DFT results

gaseous VCl3(OtBu)⁻, anion of: (tert-butoxo)trichlorovanadium by ωB97M-V//ωB97X-D3(BJ) → ground-state spin multiplicity 3
gaseous Mo(CO)5(thf)⁻, in loosely held pieces, anion of: pentacarbonyl(tetrahydrofuran)molybdenum by ωB97M-V//ωB97X-D3(BJ) → ground-state spin multiplicity 2